Computed values

According to r2SCAN with half a core hole, an O atom (neighbours Ga at 1.79 Å (which has 4 O), Ga at 1.84 Å (4 O), In at 2.23 Å (6 O)) in amorphous InGaZnO4 quenched at 3 K/ps (melt-quench model no. 5, without defects, 1 eV smearing, energy calibration from the experimental ZnO peak position) (remark: not checked against measurements; a learned potential made the glass) has an O K-edge XAS peak cross-section (1st of 3 peaks) of 0.81 Mb, an oxygen K-edge photoabsorption cross section at peak 2 of 3 of 1.05 Mb and a photoabsorption cross-section σ at the 3rd of 3 O K-edge peaks of 0.44 Mb.